a study of an altermagnet's splitting in HSE06 (with r2SCAN+U+rVV10's k-mesh correction) run on Co2CrCl6 in Pnnm (remark: from a coarse k-mesh) finished: HSE06-calculated average altermagnetic (AM) splitting of opposite-spin bands = 0.138 eV
a test of r2SCAN+U's magnetic order (no splitting calculated) run on NaFeZr2F11 in C2/m finished: HSE06-calculated average altermagnetic (AM) splitting of opposite-spin bands = 0.000 eV